DFT results

Within r2SCAN+rVV10, Li2Ca3N6 [P6_3/mcm, no. 193] is found to have a minimum plasma energy over polarizations of 1.37 eV, a solar absorptance of a flat surface of 50 %, a Q_LSP (−ε′/ε″) at 1550 nm of 0.28, a R(1550 nm) of 55 %, a T_vis (daylight, 10 nm thick film) of 71 % and a reflectance contrast between polarisations at 1550 nm of 31 points.

Within r²SCAN, Ti2TcRu [P4/mmm, no. 123] is found to have a formation energy of -0.70 eV per atom.

Within r²SCAN, BaPd2Cd2 [P4/mmm, no. 123] is found to have a magnetic moment per atom of 0.00 μB per atom.

Cs2I3Br [C2/m, no. 12] was studied in r²SCAN, where its ε_∞ equals 3.91.